| compound | symmetry | functional | bulk modulus K [GPa] |
|---|---|---|---|
| tetragonal Li$_3$Cd$_{28}$VSe$_{32}$ | P$\bar{4}$2m | r²SCAN+rVV10 | 47 |
| Fe3Cd | P42/mcm | DFT-r2SCAN | 123 |
| orthorhombic Pd$_9$Au$_2$Hg$_2$InSb$_2$ | Cmmm | DFT-r2SCAN | 133 |
| rhombohedral NaHfTi$_2$N$_4$ | R$\bar{3}$m | DFT-r2SCAN | 166 |
| monoclinic ZnMnF$_4$ | P2$_1$/c | r²SCAN+U | 82 |
| tetragonal Nb$_2$In$_4$Ga | P4/mbm | DFT-r2SCAN | 105 |
| monoclinic Gd$_3$NTe$_3$ | P2$_1$/c | r²SCAN+rVV10 | 52 |
| Rh2ZrSn | I4/mmm | DFT-r2SCAN | 188 |